With PBEsol, we obtain for the (001) surface of titanium niobium nitride TiNbN₂ [I4₁/amd] (8.6 Å slab) a DOS near EF (about ±0.2 eV) of 0.458 states/eV per atom. With LDA, we obtain for the (101) surface of CsMn2P2 [I4/mmm] (3.7 Å film) (remark: doubtful) a DOS near EF (about ±0.2 eV) of 0.574 states/eV per atom and an electron spin polarization in an energy window around EF of -31.52 %. With RPBE, we obtain for the (010) surface of cobalt nickel silicide CoNiSi₂ [Pmn2₁] (15.5 Å slab) a DOS near EF (about ±0.2 eV) of 0.556 states/eV per atom. Calculations on the (101̄0) surface of Zr-Re compound ZrRe₂ [P6₃/mmc] (4.6 Å slab) with r2SCAN yield a DOS near EF (about ±0.2 eV) of 1.642 states/eV per atom. Calculations on PtSeTe [P3m1] with PBEsol yield a DOS near EF (about ±0.2 eV) of 0.340 states/eV per atom. With LDA (VWN), we obtain for the (111) surface of L12 TaCo₃ (8.3 Å slab) a DOS near EF (about ±0.2 eV) of 1.603 states/eV per atom. With WC, we obtain for the platinum palladium germanide PtPdGe₂ [Pmc2₁] a DOS near EF (about ±0.2 eV) of 0.262 states/eV per atom. With PBEsol, we obtain for the (100) surface of Mn-Fe-Ga-Bi compound MnFeGaBi [Pmn2₁] (8.2 Å slab) a DOS near EF (about ±0.2 eV) of 0.673 states/eV per atom, an electron spin polarization in an energy window around EF of -12.95 % and a largest atomic spin magnetic moment of 3.325 μ_B. With PBE, we obtain for the (110) surface of Ru-Ni-Al compound RuNiAl₂ [P4/mmm] (12.6 Å slab) a DOS near EF (about ±0.2 eV) of 0.474 states/eV per atom. Calculations on the (110) surface of ZrTi3VN5 [I4mm] (4.3 Å film) with r2SCAN yield a DOS near EF (about ±0.2 eV) of 0.489 states/eV per atom, an electron spin polarization in an energy window around EF of 4.03 % and a largest atomic spin magnetic moment of 1.375 μ_B. With vdW-DF2, we obtain for B2CTe [P3m1] a DOS near EF (about ±0.2 eV) of 0.196 states/eV per atom and an avg. Fermi velocity vF of 5.841 10⁵ m/s. With PBEsol, we obtain for the (110) surface of Al-Cu compound Al₂Cu [Pmmm] (4.3 Å slab) a DOS near EF (about ±0.2 eV) of 0.494 states/eV per atom. With RPBE+D3, we obtain for a film, in (101) orientation, of copper oxide CuO (approx. thickness 10 Å, S instead of the outermost O) a DOS near EF (about ±0.2 eV) of 0.493 states/eV per atom. Calculations on the (001) surface of Cu (10.7 Å slab) with r2SCAN (remark: doubtful) yield a DOS near EF (about ±0.2 eV) of 0.318 states/eV per atom. With PBE, we obtain for the (110) surface of rutile-type IrO₂ (6.3 Å slab) a DOS near EF (about ±0.2 eV) of 0.660 states/eV per atom. Calculations on the Rh-Cd-Sn compound Rh₂CdSn [Fm3̄m] with PBE yield a DOS near EF (about ±0.2 eV) of 0.602 states/eV per atom and an avg. Fermi velocity vF of 3.815 10⁵ m/s. With PBEsol, we obtain for the (010) surface of Hf2ZrWC4 [C2/m] (6.4 Å film) a DOS near EF (about ±0.2 eV) of 0.429 states/eV per atom. Calculations on Ni₂SbTe₂ [P6₃/mmc] with r2SCAN+rVV10 yield a DOS near EF (about ±0.2 eV) of 0.443 states/eV per atom. Calculations on ZrMoSe₂Te₂ [Pm] with rev-vdW-DF2 yield a DOS near EF (about ±0.2 eV) of 0.547 states/eV per atom. Calculations on a film, in (112̄0) orientation, of Si₃C (with a thickness of about 8 Å) with LDA yield a DOS near EF (about ±0.2 eV) of 0.294 states/eV per atom. With r2SCAN, we obtain for the (110) surface of Co-Cu-Al compound CoCuAl [F4̄3m] (9.8 Å slab) (remark: doubtful: the cells may differ in a second way, such as a distortion that only some of them made, so their differences needn't come from the stated change) a DOS near EF (about ±0.2 eV) of 0.483 states/eV per atom, an electron spin polarization in an energy window around EF of -39.96 % and a largest atomic spin magnetic moment of 1.843 μ_B. Calculations on a sheet of TaMoSe4 [Cm] (2 layers) with PBE+D3(BJ) yield a DOS near EF (about ±0.2 eV) of 0.592 states/eV per atom. Calculations on the (110) surface of ordered Zr₀.₅Ti₀.₅N [P4/mmm] (8.9 Å slab) with PBE yield a DOS near EF (about ±0.2 eV) of 0.502 states/eV per atom. Calculations on the (100) surface of low-temperature LaIr₂Si₂ (6.2 Å slab) with vdW-DF-cx yield a DOS near EF (about ±0.2 eV) of 0.625 states/eV per atom. With PBE, we obtain for a (001) film of MnP (about 9 Å thick) a DOS near EF (about ±0.2 eV) of 0.629 states/eV per atom, an electron spin polarization in an energy window around EF of -39.12 % and a largest atomic spin magnetic moment of 2.277 μ_B. Calculations on the (010) surface of Co-Cu-Al compound CoCuAl₂ [Cmmm] (9.8 Å slab) with PBE yield a DOS near EF (about ±0.2 eV) of 0.776 states/eV per atom. With PBE, we obtain for a film, in (010) orientation, of titanium silicide TiSi (approx. thickness 9 Å, Cu instead of the outermost Si) a DOS near EF (about ±0.2 eV) of 0.967 states/eV per atom. Calculations on the (001) surface of titanium vanadium silicide TiVSi₄ [P2/c] (8.1 Å slab) with r2SCAN yield a DOS near EF (about ±0.2 eV) of 0.583 states/eV per atom. With optB88-vdW, we obtain for the (0001) surface of platinum silicide Pt₂Si₃ [P6₃/mmc] (12.1 Å slab) a DOS near EF (about ±0.2 eV) of 0.306 states/eV per atom. With PBEsol, we obtain for the (110) surface of Mn-Co-Al compound MnCoAl₂ [P4/mmm] (5.9 Å slab) a DOS near EF (about ±0.2 eV) of 0.893 states/eV per atom, an electron spin polarization in an energy window around EF of -21.97 % and a largest atomic spin magnetic moment of 2.944 μ_B. Calculations on the (001) surface of Ta₃Ge₂Si₄ [C222] (13.2 Å slab) with PBEsol yield a DOS near EF (about ±0.2 eV) of 0.607 states/eV per atom. With r2SCAN, we obtain for the (110) surface of MoGeSi [C2/m] (6.0 Å film) a DOS near EF (about ±0.2 eV) of 0.609 states/eV per atom.